Computed values

According to r²SCAN, Ni2GaAl (space group P4/mmm) has a density of states within about 0.2 eV of the Fermi level of 0.418 states/eV per atom, a mean Fermi velocity of 7.095 10⁵ m/s, a Drude plasma energy (mean over directions) of 7.259 eV, a Drude plasma energy (in the basal plane) of 7.426 eV, a Drude plasma energy (along c) of 6.913 eV and a resistivity times mean free path, ρλ (mean over directions) of 7.304 10⁻¹⁶ Ω m².
According to vdW-DF-cx, Co2GaAl (space group P4/mmm) has a volume of 11 Å³/atom.
At the optB88-vdW level, TiMoN2 (space group P312) shows an energy of formation of -1.2 eV/atom.
At the r2SCAN+rVV10 level, MnIr2 (space group Cmmm) shows a net moment of 0.9 μB/atom.
At the SCAN level, YIn2AlN4 (space group Pm) (at the lattice parameters of YGa2AlN4) (remark: doubtful: the cell isn't fully relaxed) shows a theoretical band gap of 1.5 eV.
At the DFT-LDA level, ScIrGa2 (space group Cmcm) (at 1.5 GPa) shows a density of states within about 0.2 eV of the Fermi level of 0.606 states/eV per atom.
According to rev-vdW-DF2, 1T-HfSe2 (space group P-3m1) has a theoretical band gap of 0.3 eV. Experiment gives it a band gap of 1.1 eV.
At the PET-MAD-S 1.6 (machine-learned potential) level, In2At3 (space group I41/amd) shows a volume of 42 Å³/atom.
According to r²SCAN, Fe5NiGa2 (space group I4/mmm) (-3% biaxial strain in the (100) plane) has a density of states within about 0.2 eV of the Fermi level of 0.512 states/eV per atom, a spin polarisation near the Fermi level of -61.40 %, a largest spin moment on one atom of 2.645 μB, an energy relative to the unstrained cell of 26.69 meV/atom and a mean in-plane stress, positive in tension of -12.58 GPa.
At the revTPSS level, ordered GaP0.6Sb0.4 (space group R3m) (remark: doubtful: it includes the strain energy of another functional's geometry) shows an energy of formation of -0.2 eV/atom.
At the r2SCAN+D3(BJ) level, Nb5Ga (space group P2/m) (+0.75% strain applied along the [100] axis) shows a volume of 17 Å³/atom.
According to SevenNet-l3i5 (machine-learned potential), B2NP (space group I-42d) ((001) in-plane biaxial strain of -2.4%) has an energy relative to the unstrained cell of 13.24 meV/atom and a mean in-plane stress, positive in tension of -10.55 GPa.
According to DFT-LDA, InGa2AlSb4 (space group R3m) has a bulk modulus of 53 GPa.
At the r²SCAN level, GaAl2B2N5 (space group R3m) ((0001) in-plane biaxial strain of -2.25%) shows a lowest optical phonon at the zone centre (negative if imaginary) of 113.7 cm⁻¹, a mean lattice thermal conductivity at 300 K of 19.87 W/(m K), a lattice thermal conductivity across the c axis at 300 K of 21.02 W/(m K) and a mean lattice thermal conductivity at 300 K with a single isotope of each element of 20.16 W/(m K).
According to GGA-PBEsol, LiScSn2O6 (space group R3) (remark: doubtful) has a hole mass (harmonic mean over directions) of 3.522 m_e.
At the HSE06+D3(BJ) level, VB2F8 (space group C2/m) shows a lowest optical phonon at the zone centre (negative if imaginary) of 69.26 cm⁻¹.